{"compound": "RuAl", "space_group": "P4/mmm", "system": "Ga substituting for Al, under +3% of biaxial strain in the (001) plane, 25% Ga", "method": "DFT (PBEsol)", "density of states within about 0.4 eV of the Fermi energy [states/eV per atom]": 0.763}